Q: What does DFT-r2SCAN give for CaMgSe2 (space group R-3m) (at 600 K)?
A: The lattice thermal conductivity is 2.7 W/(m K), the isotopically pure lattice thermal conductivity is 2.7 W/(m K), the lattice thermal conductivity in 100 nm grains is 2.3 W/(m K), the lattice thermal diffusivity is 1.5 mm²/s, the isochoric heat capacity is 1.76 MJ/(m³ K) and the heat capacity weighted anharmonic linewidth percent of frequency is 5.9.

Task: estimate the r2SCAN+U result for Ba2 F1 Fe1 O3 (space group P4/nmm) (T/K = 600).
Answer: lattice thermal conductivity 2.1 W/(m K), isotopically pure lattice thermal conductivity 2.1 W/(m K), lattice thermal conductivity in 100 nm grains 1.8 W/(m K), lattice thermal diffusivity 0.86 mm²/s, isochoric heat capacity 2.51 MJ/(m³ K) and heat capacity weighted anharmonic linewidth percent of frequency 7.9

Q: What does r2SCAN+U give for Fe4 La3 O12 Y1 (space group Pm) (T/K = 600)?
A: The lattice thermal conductivity (a) is 2.8 W/(m K), the lattice thermal conductivity (b) is 2.5 W/(m K) and the lattice thermal conductivity (c) is 2.2 W/(m K).

Q: What does r2SCAN+U give for Au1 Co1 O2 (space group R3̄m) (T/K = 300)?
A: The lattice thermal conductivity is 73 W/(m K), the isotopically pure lattice thermal conductivity is 73 W/(m K), the lattice thermal conductivity in 100 nm grains is 37 W/(m K), the lattice thermal diffusivity is 26 mm²/s, the isochoric heat capacity is 2.77 MJ/(m³ K) and the heat capacity weighted anharmonic linewidth percent of frequency is 0.45.

Task: estimate the r2SCAN+U result for TiGeMoO6 (space group P-31c) (at 300 K).
Answer: lattice thermal conductivity 9.1 W/(m K), isotopically pure lattice thermal conductivity 9.2 W/(m K), lattice thermal conductivity in 100 nm grains 6.4 W/(m K), lattice thermal diffusivity 3.1 mm²/s, isochoric heat capacity 2.94 MJ/(m³ K) and heat capacity weighted anharmonic linewidth percent of frequency 2.1

Q: What does DFT-r2SCAN give for Ba1 Ca1 Si1 (space group P4/nmm) (T/K = 300)?
A: The lattice thermal conductivity is 2.4 W/(m K), the isotopically pure lattice thermal conductivity is 2.4 W/(m K), the lattice thermal conductivity in 100 nm grains is 1.9 W/(m K), the lattice thermal diffusivity is 2.0 mm²/s, the isochoric heat capacity is 1.17 MJ/(m³ K) and the heat capacity weighted anharmonic linewidth percent of frequency is 1.9.

Task: estimate the r2SCAN+rVV10 result for B2 F2 O3 Sn1 (space group P31m) (T/K = 600).
Answer: lattice thermal conductivity (a) 7.3 W/(m K), lattice thermal conductivity (b) 7.3 W/(m K) and lattice thermal conductivity (c) 2.2 W/(m K)

Task: estimate the DFT-r2SCAN result for Al2 Ba3 N4 (space group C2/c) (T/K = 600).
Answer: lattice thermal conductivity (a) 0.98 W/(m K), lattice thermal conductivity (b) 1.6 W/(m K) and lattice thermal conductivity (c) 1.6 W/(m K)

Q: What does DFT-r2SCAN give for Bi1 O3 Sc1 (space group Pnma) (T/K = 300)?
A: The lattice thermal conductivity is 2.8 W/(m K), the isotopically pure lattice thermal conductivity is 2.8 W/(m K), the lattice thermal conductivity in 100 nm grains is 2.2 W/(m K), the lattice thermal diffusivity is 1.0 mm²/s, the isochoric heat capacity is 2.64 MJ/(m³ K) and the heat capacity weighted anharmonic linewidth percent of frequency is 4.1.

Task: estimate the DFT-r2SCAN result for As1 O4 V1 (space group P2₁/c) (T/K = 300).
Answer: lattice thermal conductivity (a) 1.9 W/(m K), lattice thermal conductivity (b) 1.7 W/(m K) and lattice thermal conductivity (c) 1.1 W/(m K)

Q: What does r2SCAN+rVV10 give for K1 La1 S4 Si1 (space group P2₁) (T/K = 300)?
A: The lattice thermal conductivity (a) is 0.76 W/(m K), the lattice thermal conductivity (b) is 1.0 W/(m K) and the lattice thermal conductivity (c) is 0.59 W/(m K).

Q: What does DFT-r2SCAN give for Mn2CoGa (space group Imm2) (at 300 K) (remark: metallic, and in good metals electrons carry most of the heat; the lattice part leaves out scattering by electrons, so may be too high)?
A: The lattice thermal conductivity (a) is 17 W/(m K), the lattice thermal conductivity (b) is 15 W/(m K) and the lattice thermal conductivity (c) is 13 W/(m K).

Q: What does DFT-r2SCAN give for Sc2Se2S (space group C2/m) (at 300 K)?
A: The lattice thermal conductivity is 4.3 W/(m K), the isotopically pure lattice thermal conductivity is 4.3 W/(m K), the lattice thermal conductivity in 100 nm grains is 2.9 W/(m K), the lattice thermal diffusivity is 2.6 mm²/s, the isochoric heat capacity is 1.66 MJ/(m³ K) and the heat capacity weighted anharmonic linewidth percent of frequency is 1.5.

Q: What does DFT-r2SCAN give for Ca1 S3 Zr1 (space group Pnma) (T/K = 600)?
A: The lattice thermal conductivity (a) is 1.4 W/(m K), the lattice thermal conductivity (b) is 1.9 W/(m K) and the lattice thermal conductivity (c) is 0.97 W/(m K).

Task: estimate the DFT-r2SCAN result for Li₄Ga₃Si₃O₁₂Cl sodalite (T/K = 300).
Answer: lattice thermal conductivity 7.8 W/(m K), isotopically pure lattice thermal conductivity 7.9 W/(m K), lattice thermal conductivity in 100 nm grains 4.0 W/(m K), lattice thermal diffusivity 3.7 mm²/s, isochoric heat capacity 2.13 MJ/(m³ K) and heat capacity weighted anharmonic linewidth percent of frequency 1.8

Task: estimate the r2SCAN+rVV10 result for Na2HfCl6 (space group R-3) (at 300 K).
Answer: lattice thermal conductivity 1.1 W/(m K), isotopically pure lattice thermal conductivity 1.1 W/(m K), lattice thermal conductivity in 100 nm grains 0.95 W/(m K), lattice thermal diffusivity 0.70 mm²/s, isochoric heat capacity 1.54 MJ/(m³ K) and heat capacity weighted anharmonic linewidth percent of frequency 5.4